* Ag2ZnSnS4 (Pc), (001) biaxial strain, ε = +0.75%: PET-MAD-S 1.6 (machine-learned potential) strain energy per atom 0.634 meV per atom, ⟨σ∥⟩ (tension positive) 0.569 GPa
* CaTi2O4-type MgAl2O4, +1.5% [100] uniaxial strain: PET-OMAD-S (machine-learned potential) strain energy per atom 2.622 meV per atom, stress along the uniaxial loading direction (positive for tension) 6.441 GPa
* Na2Ge2O5 (C2/m), using the Na2Ti2O5 cell parameters: DFT-r2SCAN lowest Γ-point phonon frequency excluding acoustic modes (imaginary reported as negative) -96.15 cm⁻¹, ε∞ (isotropic average) 3.321, long-wavelength refractive index n∞ averaged over polarisation directions 1.822
* Pt3SeS5 (P3m1): rVV10 ΔHf -0.44 eV atom⁻¹
* SrCuSi (P-6m2): WC average volume per atom 22.1 Å³ per atom
* TiTaSi2 (P2/m): DFT-PBEsol average volume per atom 15.1 Å³ per atom
* ZnS (P3m1), (10-10) biaxial strain, ε = -1%: DFT-r2SCAN strain energy per atom 1.744 meV per atom, ⟨σ∥⟩ (tension positive) -1.434 GPa
* La2AgMg (Amm2): MS-PBEl Fermi-surface average of vF 3.093 10⁵ m/s